[r2SCAN on HSE06 geometries] wurtzite AlN (space group P63mc), S on N's site next to a vacancy of Al, charge +1, spin 3/2, about Cs symmetry, nucleus: Al with 4 N at 1.87 to 1.88 Å, 1.88 Å from the atom with the most spin, mean of 2 alike (remark: the ground state is unsure): e²qQ/h of ²⁷Al = -2.77 MHz, Voronoi spin population of the atom = 0.000 electrons
[r2SCAN ΔSCF on r2SCAN+rVV10 geometries] hydroxylated bixbyite Y2O3(111), with 3.1 bridging OH per nm², C atom (in C2H6In; bonded to 3 H and In; C-In 2.17 Å) of the adsorbed product of the step O-H* + InMe3 → O-InMe2* + CH4, coverage 0.52 per nm² (remark: its lab check passed, but had no case like this; the product may have lower forms): C 1s core-level binding energy (CLBE, from the surface's pre-adsorption vacuum level, aligned to one measured peak) = 287.68 eV
[r2SCAN] tetragonal HfSiO4 (space group I41/amd), F-P pair (FO–PSi), charge -4, C1 symmetry, local vibrational mode: the highest of 3, mainly a stretch of O-P, in a phonon gap: polar angle θ of the displacement relative to c (defect P) = 76 °
[PBEsol] Hf0.5Zr0.5O2:(Y,P) in the polar Pca2₁ phase, on 3.12% and 3.12% of cation sites respectively, fully relaxed, one Hf15Zr15YPO64 SQS, lowest unconstrained polarization switching pathway found for 32 f.u. (remark: not checked against measurements; its saddle is one of uniform reversal): ΔEsw (switching barrier) = 19.5 meV per formula unit
[optB86b-vdW on r2SCAN geometries] cubic RuSi (space group Pm-3m), Ti diffusion via vacancies, Si-site species + V_Si pair, chemical-potential range cut off by elemental precipitation or spontaneous vacancies, stability against other compounds not imposed (remark: the same calculation in r2SCAN missed its lab check; diffusion in real samples may be far faster): Q with thermal equilibrium vacancies (Ru-rich limit) = 3.56 eV, Q with thermal equilibrium vacancies (Si-rich limit) = 4.16 eV
[optB86b-vdW on r2SCAN geometries] hexagonal MoP (space group P-6m2), Zn diffusion via vacancies, occupying the Mo lattice site, associated with a missing Mo atom (remark: the same calculation in r2SCAN missed its lab check; a structure wasn't relaxed in its final electronic state; a saddle isn't fully relaxed): diffusion activation energy at constant vacancy concentration = 3.58 eV
[r2SCAN] cubic Pd (space group Fm-3m), tensile axis ∥ [100], all other σij = 0 (remark: a lower, probably false magnetic state was set aside; past the first instability in r2SCAN): d(Pd–Pd) (most elongated Pd–Pd bond, tensile strain ε = 22.5%) = 3.023 Å, d(Pd–Pd) (most elongated Pd–Pd bond, tensile strain ε = 25%) = 3.058 Å, d(Pd–Pd) (most elongated Pd–Pd bond, tensile strain ε = 27.5%) = 3.094 Å, d(Pd–Pd) (most elongated Pd–Pd bond, tensile strain ε = 30%) = 3.131 Å, d(Pd–Pd) (most elongated Pd–Pd bond, tensile strain ε = 32.5%) = 3.168 Å, d(Pd–Pd) (most elongated Pd–Pd bond, tensile strain ε = 35%) = 3.206 Å
[PBEsol] 2H-WSe2 (space group P63/mmc), O on Se's site next to a vacancy of W, 2H polytype, at the measured lattice, charge -1, Cs symmetry (remark: the ground state's spin is unsure): mean separation of the defect's oxygen atom from 2 neighbouring tungsten atoms = 1.950 Å
[r2SCAN on HSE06 geometries] beta-Si3N4 (space group P63/m), Hf-O pair (Hf_Si–O_i), charge -1, spin 1/2, about C1 symmetry, nucleus: N with 2 Si at 1.68 to 1.69 Å and 1 Hf at 2.02 Å, 2.63 Å from the atom with the most spin (remark: this charge is never the stable one; in a test radical the isotropic part was over 25% off the all-electron value): isotropic ¹⁴N hfcc = 0.96 MHz, axial part b of the ¹⁴N hyperfine interaction (A∥ = a_iso + 2b) = 0.73 MHz
[LDA on r2SCAN+rVV10 geometries] wurtzite Al0.67Sc0.33N(0001) capacitor with short-circuited Mo(110) electrodes, 8 cation planes thick, ordered alloy with zigzag chains of the rarer cation, bcc Mo strained to fit the film, abrupt single-domain model, with Pt in place of the metal of the electrode's first plane at its top interface, polarized away from the top interface (remark: not checked against measurements; an electrode reconstructed): ΔΦBn at the top interface vs. the unmodified interface = 0.72 eV
[PBEsol (partly with r2SCAN force constants) + T-matrix and Boltzmann transport] diamond cubic Si (space group Fd-3m), interstitial Ru (Ru_i), neutral charge state, spin magnetic moment 2 μB (remark: the same calculation in r2SCAN missed its lab check; leaves out scattering by the defect's spin or reorientation; from a small supercell, whose images affect the defect strongly): lattice heat conductivity for 1 × 10¹⁷ defects per cubic centimetre at 300 K = 131 W/m-K, lattice component of the thermal conductivity at 300 K with 1 × 10¹⁸ defects per cm³ = 126 W/m-K, κL at 300 K with 1 × 10¹⁹ defects/cm³ = 103 W/m-K, 300 K lattice thermal conductivity at a defect density of 1E20 cm-3 = 56.4 W/m-K
[r2SCAN] C (space group Fd-3m), vanadium (V, which isn't a vacancy) on C's site, net spin 0 μB at charge +1 and 1 μB at charge 0 (remark: such values missed their lab check): photoluminescence linewidth at 0 K for recombination of a conduction-band electron with the defect in charge state +1 = 0.18 eV
[r2SCAN] Ta substituting for Cu at the Σ5 (310)[001] symmetric tilt grain boundary in fcc Cu, one Ta atom per 0.20 nm² of boundary, pulled along its normal at 0 K with the lateral lattice held, 40-site bicrystal 3.6 Å across at its narrowest with boundaries 12 Å apart, strain counted from the clean bicrystal's length, tension positive (remark: not fully relaxed): normal stress σ at a strain of 23.25% = 15.2 GPa, normal stress σ at a strain of 24% = 15.0 GPa
[PBEsol at r2SCAN's lattice] polar orthorhombic HfO2 (space group Pca21), Mg-Si pair (MgHf–SiHf), charge -2, C1 symmetry, local vibrational mode: the 2nd highest of 2, mainly a stretch of O-Si (remark: its lab check passed, but had no case like this; the structure may be metastable in r2SCAN; may lie within the host's longitudinal optical band): harmonic vibrational wavenumber = 782 cm-1
[rev-vdW-DF2 with HSE06 band edges] orthorhombic Sb2Se3 (space group Pnma), Pb on Sb's site, on the 4c site with 6 Se neighbours at a mean 2.95 Å, with the pure elements as reservoirs (remark: not checked against measurements): defect formation energy with EF halfway between the VBM and CBM = -0.38 eV, preferred defect charge q with the electron chemical potential at mid-gap = -1 e
[LAK on r2SCAN geometries] amorphous indium gallium zinc oxide with an atomic ratio of In:Ga:Zn = 1:3:6, O atom (bonded to 1 Ga and 2 Zn; 2.98 Å from the defect) at an O vacancy (charge 0; the missing O was bonded to 1 Ga and 3 Zn; nearest metals Zn at 1.4 Å, Ga at 1.6 Å, Zn at 2.4 Å, Zn at 2.6 Å and Zn at 3.3 Å) (remark: such values missed their lab check; a learned potential made the glass; includes a lasting rearrangement of the glass): C_Q(¹⁷O) = 4.60 MHz
[r2SCAN molecular dynamics] bare Nb(100), recoil ejection of Nb from the surface, kick along the outward normal to the Nb atom, which has 9 Nb-Nb bonds to the surface and is outermost, 0.87 nm² cell at 0 K, one trajectory after a recoil of 7.7 eV: magnetic moment from the spin density inside the Nb's atomic spheres at a simulation time of 142.44 fs = 3.36 μB, magnetic moment from the spin density inside the Nb's atomic spheres at a simulation time of 178.44 fs = 3.40 μB, magnetic moment from the spin density inside the Nb's atomic spheres at a simulation time of 226.44 fs = 3.42 μB
[rev-vdW-DF2] the reaction Ni(Me-amd)2* → Ni(CH3NC(CH3)NCH2)(Me-amd)* + H* on Ni/Si-terminated NiSi(111) precovered with 3.9 I per nm², 1.54 nm² cell, Me-amd: N,N'-dimethylacetamidinate (remark: this method missed its lab check on clean surfaces' barriers; the surface itself rearranges; the layer rearranges into a higher form than its reference, and a lower one may exist; an adsorbed state may be short-lived; it may split as it lands; the barrier may be far too high, as the path may not begin at the reactant's lowest pose): reaction barrier measured from the adsorbed reactant = 1.29 eV
[r2SCAN+rVV10] OH/H-terminated GaN(10-10) (OH on every top Ga, H on every top N) with 1.0 HF nm⁻² adsorbed, 0.99 nm² surface cell (remark: a rebuilt layer, which a real surface needn't reach): energy of the highest occupied electronic state in the slab's upper half, with the vacuum level at zero = -6.41 eV, lowest empty level of the top half of the slab, measured from vacuum = -3.71 eV
[RPBE//rev-vdW-DF2] reaction 1/2 [RuCl2(CO)3]2(g) + 2/3 AlH3(N(CH3)3)(g) → Ru(s) + 2/3 AlCl3(g) + 2/3 N(CH3)3(g) + 3 CO(g) + H2(g) (remark: this method missed its lab check, putting depositions too far uphill): ΔEel for the reaction = 0.58 eV, thermodynamic driving force as ΔG of reaction at 200 °C, each gas at 1 bar = -2.50 eV, thermodynamic driving force as ΔG of reaction at 300 °C, each gas at 1 bar = -3.08 eV, thermodynamic driving force as ΔG of reaction at 400 °C, each gas at 1 bar = -3.66 eV
[HSE06] rutile (TiO2), Ti-site Ni (NiTi), charge -2, spin 1, about D2h symmetry, nucleus: Ti with 6 O at 1.87 to 2.01 Å, 2.9 Å from the atom with the most spin, mean of 2 alike (remark: hardly checked against measurements for such a metal): A_iso(⁴⁷Ti) = 0.28 MHz, ⁴⁷Ti anisotropic hyperfine coupling b (A∥ = a + 2b) = -0.17 MHz
[HISS] gallium dangling bond back-bonded to three N atoms with an F atom added, near the interface of Si3N4 on the polar faces of GaN, Ga-face GaN(0001)/Si3N4, interface no. 1, 0.6 Å on the GaN side (remark: one site in one model; the site was built around H, so may be tight; a lower structure may be missing; the passivant also bonds to other atoms; not checked against measurements): energy gain on capture of a free F atom (positive if bound) without change of the charge state 0 = 6.31 eV, binding energy with respect to free atomic fluorine for a mid-gap Fermi level in GaN (positive means favourable) = 5.22 eV
[r2SCAN] amorphous indium gallium zinc oxide with an atomic ratio of In:Ga:Zn = 3:2:1, In atom (bonded to 5 O; 3.73 Å from the defect) at an O vacancy (charge +2; the missing O was bonded to 2 In, 1 Ga and 1 Zn; nearest metals In at 2.4 Å, In at 2.5 Å, Ga at 2.6 Å, Zn at 2.9 Å and Zn at 3.0 Å) (remark: such values missed their lab check, which had only other elements; a learned potential made the glass): quadrupole coupling constant C_Q of ¹¹⁵In = 210 MHz, ηQ = 0.82
[HSE06-D3(BJ)//r2SCAN+rVV10 with a ωB97M-V cluster correction] H-covered Ge(111) with one adatom bound to each topmost Ge, etch step (*Ge)GeF3 → *GeF + GeF2(g) (GeF2 leaving), 1.25 nm² surface cell (remark: r2SCAN+rVV10 missed its lab check on barriers): reaction barrier = 1.15 eV, overall barrier height (greatest energy of any state above any preceding one, desorption steps included) = 1.15 eV
[r2SCAN] 3C-SiC, C-P pair (CSi–PSi), 3C polytype, charge +1, Cs symmetry, local vibrational mode: the highest of 6, mostly of atoms other than the defect's C and P, in a phonon gap: proportion of the vibrational mode's kinetic energy localised on one carbon atom 1.69 Å from the defect's carbon = 0.21, kinetic-energy fraction of the mode carried by the higher-contributing of 2 C atoms 1.67 Å from the defect's C = 0.10, fractional contribution of a nearby carbon atom to the kinetic energy of the mode (greater of 2 such contributions) = 0.07, squared amplitude of the normalized mass-weighted eigenvector on a C atom 1.81 Å from the defect P = 0.06, proportion of the vibrational mode's kinetic energy localised on one carbon atom 1.72 Å from the defect's carbon = 0.06, squared amplitude of the normalized mass-weighted eigenvector on a C atom 1.84 Å from the defect P = 0.05
[LAK on r2SCAN geometries] amorphous InGaZnO4 of low density (5.53 g/cm³), O atom (bonded to 2 Ga and 1 Zn; 2.73 Å from the defect) at interstitial H (charge -1; as H on metal; nearest metals Ga at 1.5 Å, Ga at 2.7 Å, Ga at 2.8 Å, Ga at 3.2 Å and Zn at 3.3 Å) (remark: such values missed their lab check; a learned potential made the glass; usually not the lowest form at this charge; includes a lasting rearrangement of the glass): C_Q(¹⁷O) = 3.84 MHz
[LAK on r2SCAN geometries] amorphous indium gallium zinc oxide with an atomic ratio of In:Ga:Zn = 10:1:1, H atom (neighbours Ga at 1.68 Å (which has 3 O), In at 1.93 Å (4 O); nearest O at 2.54 and 2.72 Å) at an O vacancy holding two H (charge +2; as one H on metal and a hydroxyl; the missing O was bonded to 2 In and 1 Ga; nearest metals Ga at 1.8 Å, In at 2.0 Å, In at 2.3 Å, In at 3.2 Å and In at 3.5 Å) (remark: such values missed their lab check, which had only other elements; a learned potential made the glass): NQCC C_Q for ²H = 0.077 MHz, ηQ = 0.23
[optB88-vdW//rev-vdW-DF2] reaction Co(EtCp)2(g) + 5 (CH3)3CNH2(g) → Co(s) + 5 CH3C(CH2)NH2(g) + 19/2 C2H4(g) (remark: this method missed its lab check, putting depositions too far uphill): ΔEel for the reaction = 10.59 eV, thermodynamic driving force as ΔG of reaction at 200 °C, each gas at 1 bar = 2.76 eV, thermodynamic driving force as ΔG of reaction at 300 °C, each gas at 1 bar = 1.29 eV, thermodynamic driving force as ΔG of reaction at 400 °C, each gas at 1 bar = -0.15 eV
[rev-vdW-DF2] Q³ α-cristobalite SiO2(101) surface (4.9 SiOH nm⁻²), band of the C-H stretch of CH bonded to two C and O (one mode per cell) at the reacting site after the step O-SiMe3* + AlMe2(OiPr) → O-AlMe(OiPr)* + SiMe4 (earlier: SiMe3(NMe2) binds at O-H and loses NMe2 as HNMe2), cell area 1.6 nm² (remark: not checked against measurements; the product may have lower forms): IR intensity per cell from the dynamic dipole normal to the surface = 0.5 km/mol
[r2SCAN] a Si dangling bond (backed by two N and one O) with added Br near the interface of Si4O5N2 on Si(001), 1.9 Å into the amorphous Si4O5N2 from interface 1 (remark: one site in one model; shallow levels aren't counted; a lower structure may be missing): stable defect charge state q from VBM to CBM of Si = 0.00 e
[r2SCAN+rVV10] H-covered Ge(001)-2×1, reaction Ge2H6(g) + H* → GeH3* + GeH4(g) (exchange with a surface group; the molecule's Ge atom gives one of its own H atoms to the leaving group, and takes the surface's) at a surface Sn atom next to Ge, 2.56 nm² cell (remark: the path's product lies well above the lowest): Ge–Sn distance for the bond formed in the reaction, in the product = 2.85 Å, Ge–H distance for the bond formed in the reaction, in the product = 1.59 Å
[HSE06 on r2SCAN geometries] non-crystalline In-Zn oxide of metal composition In:Zn = 1:1, O atom (bonded to 3 In and 1 Zn; to 3 In without the defect; 3.61 Å from the defect) at interstitial H (charge -1; as a hydroxyl; nearest metals Zn at 2.6 Å, Zn at 2.6 Å, In at 2.7 Å, In at 2.7 Å and Zn at 3.0 Å) (remark: such values missed their lab check; a learned potential made the glass; it may ionize in a larger cell; metals trap two of the electrons, and in HSE06 such forms are almost never as stable as charge +1; includes a lasting rearrangement of the glass): C_Q(¹⁷O) = 5.43 MHz